First-principles data

Crystal, Symmetry, System, Method, Result
Sc3AsS2, P-3m1, -, HSE06, "near-Fermi-level density of states (DOS, window half-width ≈ 0.2 eV) 0.352 states/eV per atom"
KLiZnTe2, I-4m2, "neutral Te_Zn, periodic cell with 25 atoms", r2SCAN, average displacement of first-nearest-neighbor atoms away from the defect site 0.352 Å; largest displacement of a host atom 0.612 Å
YFe2BSi, I4mm, -, PBEsol+DMFT, maximum dynamically screened moment of a d shell in the paramagnetic state 1.209 μB; maximum instantaneous local moment of a d shell 2.064 μB
RbMgBi(100) surface, P4/nmm, d_slab = 7.4 Å, HSE06, mean distance to the closest neighbouring atom 3.176 Å; film thickness (nucleus to nucleus) 5.341 Å; min. internuclear distance 2.833 Å